| compound | symmetry | system | method | remark | Fermi-contact hyperfine coupling a for silicon-29 [MHz] | ²⁹Si anisotropic hyperfine parameter b (with A∥ = a + 2b) [MHz] |
|---|---|---|---|---|---|---|
| β-Si₃N₄ | #176 | Si-on-N antisite defect complexed with substitutional Mg on the Si site, charge 0, spin 1/2, on the N site with 3 Si at a mean 1.73 Å, about Cs symmetry, nucleus: Si with 3 N at 1.74 to 1.77 Å and 1 Mg at 2.45 Å, 3.11 Å from the atom with the most spin | r2SCAN on HSE06 geometries | the isotropic part lacks core polarization | -551 | -34.2 |
| 3C-SiC | F-43m | Mn on Si's site, 3C polytype, charge -1, spin 2, about Cs symmetry, nucleus: Si with 4 C at 1.86 to 1.90 Å, 3.07 Å from the atom with the most spin, mean of 4 alike, the higher in isotropic coupling's size of 2 such | DD-PBE0 on HSE06 geometries | the isotropic part lacks core polarization | -8.14 | -0.58 |
| diamond cubic Si | #227 | Cr interstitial defect complexed with a substitutional Zn atom, charge +1, spin 3/2, about C3v symmetry, nucleus: Si with 4 Si at 2.35 to 2.37 Å, 6.03 Å from the atom with the most spin, mean of 6 alike | r2SCAN on HSE06 geometries | may be spin-contaminated; the isotropic part lacks core polarization | 2.54 | 0.79 |
| zinc-blende SiGe | F-43m | Ir on Si's site, an ordered alloy, charge 0, spin 1/2, about C3v symmetry, nucleus: Si with 4 Ge at 2.40 Å, 7.93 Å from the atom with the most spin, mean of 3 alike | r2SCAN on HSE06 geometries | rough, as it's sensitive to the k-mesh; the isotropic part lacks core polarization | -6.37 | -1.16 |
| Si2N2O | Cmc21 | Co on Si's site, charge -1, spin 2, about C1 symmetry, nucleus: Si with 1 O at 1.63 Å and 3 N at 1.68 to 1.74 Å, 2.96 Å from the atom with the most spin | r2SCAN on HSE06 geometries | the isotropic part lacks core polarization | -0.88 | -0.40 |
| α-quartz SiO₂ | #154 | substitutional S on the O site complexed with substitutional C on the Si site, charge -1, spin 1/2, about C1 symmetry, nucleus: Si with 4 O at 1.60 to 1.62 Å, 2.71 Å from the atom with the most spin | PBEsol on HSE06 geometries | a lower, rearranged state exists; the isotropic part lacks core polarization | -10.5 | -2.10 |